Within LDA, Ti6GaSb (P-6m2) (at 7.5 GPa) is found to have a density of states within about 0.2 eV of the Fermi level of 0.974 states/eV per atom. WMoTe4 (P-6m2, hexagonal) (at 3 GPa) was studied in rev-vdW-DF2 (remark: without LO-TO splitting), where its highest zone-center phonon equals 288 cm⁻¹. Within r2SCAN, MgGe2SiO5 (P3m1, trigonal) (remark: doubtful: it includes the strain energy of another functional's geometry) is found to have a formation energy of -1.58 eV per atom. ZrS (zirconium monosulfide) (P4/nmm, tetragonal) (-2.25% biaxial strain in (001), no Poisson relaxation) was studied in LDA, where its mean distance to the nearest neighbour equals 2.538 Å, its shortest distance from Zr to its first shell of neighbours equals 2.538 Å and its longest distance from Zr to its first shell of neighbours equals 2.721 Å.